Computed values

Calculations on O [#63] with HSE06+D3 yield a computed band gap of 2.27 eV.